Computed values

Within MACE-MPA-0 (machine-learned potential), Pt₂CuZn (Pmmm) is found to have a mean atomic volume of 14.2 Å³/atom.
TaRh₂ (Cmcm) (-2.4% biaxial strain in the (010) plane) was studied in DFT-r2SCAN, where its mean atomic volume equals 14.7 Å³/atom.
Within MACE-MPA-0 (machine-learned potential), Zn₂SnSe₄ (I4̄) (at 3 GPa) is found to have a mean atomic volume of 24.8 Å³/atom.
Within r2SCAN+D3(BJ), Ca₂Cu₃Sb (R3̄m) is found to have a mean atomic volume of 18.7 Å³/atom.
W₂NiAl₃ (R3̄m) (-1.5% uniaxial strain along [0001]) was studied in EAM (force field) (remark: doubtful: it relaxed to a cell whose proportions differ from the given one's by over 8%), where its mean atomic volume equals 15.2 Å³/atom.
Within PET-MAD-S 1.6+D3(BJ) (machine-learned potential), La₃CuSnSe₇ (P6₃) is found to have a mean atomic volume of 25.9 Å³/atom.
Within optB88-vdW, BaIn₄GeSi₂ (P4/mmm) is found to have a mean atomic volume of 27.5 Å³/atom.
Within DFT-r2SCAN, Ga₃AlSb₄ (Pm) is found to have a mean atomic volume of 29.0 Å³/atom.